Task: estimate the r²SCAN-L result for MgAgAuY (F$\bar{4}$3m).
Answer: formation energy -0.51 eV/atom

Task: estimate the BEEF-vdW result for AlZnScO$_{4}$ (Imma).
Answer: formation energy -2.79 eV/atom

Q: What does vdW-DF2 give for SnCs$_{2}$Cl$_{4}$Br$_{2}$ (C2/m)?
A: The formation energy is -1.64 eV/atom.

Q: What does AM05+SOC give for Sn$_{2}$RhRuBa$_{2}$ (P$\bar{4}$m2) (remark: doubtful: it includes the strain energy of another functional's geometry)?
A: The formation energy is -0.43 eV/atom.

Q: What does r2SCAN give for TaCu5 (P4/mmm)?
A: The formation energy is 0.07 eV/atom.

Task: estimate the optB88-vdW result for Pd$_{4}$NbHf (Pmmm) (remark: doubtful: it includes the strain energy of another functional's geometry).
Answer: formation energy -0.64 eV/atom

Q: What does HSE06 give for Sc4MoAl3 (I4/mmm) (remark: doubtful: it includes the strain energy of another functional's geometry)?
A: The formation energy is -0.42 eV/atom.

Task: estimate the PET-OMAD-S+D3(BJ) (machine-learned potential) result for Mg$_{3}$Cd$_{2}$S$_{2}$Te$_{3}$ (R3m).
Answer: formation energy -0.72 eV/atom

Q: What does PBEsol give for Ge2SSe3 (Pmn21) (remark: doubtful: it includes the strain energy of another functional's geometry)?
A: The formation energy is -0.17 eV/atom.

Task: estimate the MACE-MPA-0 (machine-learned potential) result for NaBeN (P63/mmc).
Answer: formation energy -0.52 eV/atom

Q: What does PET-MAD-S 1.6 (machine-learned potential) give for Sn$_{2}$CdPbTe$_{2}$Se$_{2}$ (Pmmm)?
A: The formation energy is -0.42 eV/atom.

Task: estimate the rev-vdW-DF2 result for CdCs$_{2}$Te$_{2}$ (Ibam) (remark: doubtful: it includes the strain energy of another functional's geometry).
Answer: formation energy -0.92 eV/atom

Task: estimate the r²SCAN+SOC result for TiHf$_{2}$N$_{2}$ (R$\bar{3}$m) (remark: doubtful: it includes the strain energy of another functional's geometry).
Answer: formation energy -1.57 eV/atom

Task: estimate the PBEsol result for FeLiF$_{4}$ (I$\bar{4}$).
Answer: formation energy -2.33 eV/atom

Q: What does HSE06 give for Cu$_{3}$Rh$_{2}$ (R$\bar{3}$m) (remark: doubtful: it includes the strain energy of another functional's geometry)?
A: The formation energy is 0.21 eV/atom.

Q: What does r²SCAN+D3(BJ) give for SnCd$_{2}$SiAs$_{4}$ (I$\bar{4}$) (remark: doubtful: it includes the strain energy of another functional's geometry)?
A: The formation energy is -0.18 eV/atom.